DFT results

monoclinic Al2Ge2O7 [C2/c, monoclinic] by r2SCAN → highest infrared-active longitudinal optical mode frequency 1037 cm⁻¹
K2Nd2IrO7 [R-3c] by r²SCAN and HSE06 → highest infrared-active longitudinal optical mode frequency 695 cm⁻¹
tetragonal Cu2InAlTe4 [I-42m, tetragonal] by r²SCAN and r²SCAN+rVV10 → highest infrared-active longitudinal optical mode frequency 339 cm⁻¹
monoclinic Ba2SrCaTe4 [P2/m, monoclinic] by r²SCAN and r²SCAN+rVV10 → highest infrared-active longitudinal optical mode frequency 185 cm⁻¹
tetragonal KPb2Br5 [I4/mcm, tetragonal] by r²SCAN and r²SCAN+rVV10 → highest infrared-active longitudinal optical mode frequency 155 cm⁻¹
tetragonal Ag2GaBSe4 [I-4, tetragonal] by r2SCAN → highest infrared-active longitudinal optical mode frequency 550 cm⁻¹
monoclinic YRuO4 [P21/c, monoclinic] by r²SCAN and HSE06 → highest infrared-active longitudinal optical mode frequency 779 cm⁻¹
Y3MnAlS7 [P63] by r²SCAN and HSE06 → highest infrared-active longitudinal optical mode frequency 499 cm⁻¹
EuMnSbF [P4/nmm] by PBEsol+U → highest infrared-active longitudinal optical mode frequency 317 cm⁻¹
CaCl2-type CaBr2 [Pnnm] by r²SCAN and r²SCAN+rVV10 → highest infrared-active longitudinal optical mode frequency 262 cm⁻¹
rhombohedral Ba2CaC6O6N6 [R-3, rhombohedral] by r2SCAN → highest infrared-active longitudinal optical mode frequency 1579 cm⁻¹
tetragonal Cu2GaBS4 [I-4, tetragonal] by r2SCAN → highest infrared-active longitudinal optical mode frequency 621 cm⁻¹
MgTe [R3m] by r²SCAN and r²SCAN+rVV10 → highest infrared-active longitudinal optical mode frequency 292 cm⁻¹ [measured: MgTe (phase not stated): zone-centre LO phonon 292 cm⁻¹ (300 K, Raman spectroscopy)]
NaCoH2BP2O9 [P21/c] by r²SCAN+U and HSE06 → highest infrared-active longitudinal optical mode frequency 3592 cm⁻¹
rhombohedral KLaO2 [R-3m, rhombohedral] by r2SCAN → highest infrared-active longitudinal optical mode frequency 490 cm⁻¹
orthorhombic BaV6O11 [Cmcm, orthorhombic] by r²SCAN+U and HSE06 → highest infrared-active longitudinal optical mode frequency 740 cm⁻¹
rhombohedral BiSbTeSe2 [R3m, rhombohedral] by r²SCAN and r²SCAN+rVV10 → highest infrared-active longitudinal optical mode frequency 189 cm⁻¹
monoclinic Li2NbO3 [C2/m, monoclinic] by r2SCAN → highest infrared-active longitudinal optical mode frequency 763 cm⁻¹
Zn3(BO3)2 [P-1] by r2SCAN → highest infrared-active longitudinal optical mode frequency 1397 cm⁻¹
monoclinic VS3O9 [Cc, monoclinic] by r²SCAN+U and HSE06 → highest infrared-active longitudinal optical mode frequency 1386 cm⁻¹
rhombohedral Ho3ScO6 [R-3, rhombohedral] by r2SCAN → highest infrared-active longitudinal optical mode frequency 647 cm⁻¹
SbSeI [Pnma] by r²SCAN and r²SCAN+rVV10 → highest infrared-active longitudinal optical mode frequency 223 cm⁻¹
insoluble anhydrite (CaSO4) by r2SCAN → highest infrared-active longitudinal optical mode frequency 1240 cm⁻¹
half-Heusler CePdBi by r²SCAN+rVV10 and HSE06 → highest infrared-active longitudinal optical mode frequency 142 cm⁻¹